1. AlN (aluminum nitride), N-site Sb (Sb_N), charge +1, spin 1/2, about C3v symmetry, nucleus: Al with 3 N at 1.86 to 1.87 Å and 1 Sb at 2.39 Å, 2.39 Å from the atom with the most spin, mean of 3 alike: HSE06 (remark: the isotropic part lacks core polarization) principal ²⁷Al hyperfine value (smallest in size) -3.52 MHz, principal ²⁷Al hyperfine value (middle in size) -9.06 MHz, principal ²⁷Al hyperfine value (largest in size) -9.32 MHz
2. alpha-Al₂O₃ [R-3c], La-Hf pair (La_Al–Hf_Al), charge 0, spin 1/2, about C3 symmetry, nucleus: Al with 6 O at 1.84 to 2.01 Å, 3.57 Å from the atom with the most spin, mean of 3 alike: HSE06 (remark: the isotropic part lacks core polarization) principal ²⁷Al hyperfine value (smallest in size) 2.39 MHz, principal ²⁷Al hyperfine value (middle in size) 2.47 MHz, principal ²⁷Al hyperfine value (largest in size) 3.89 MHz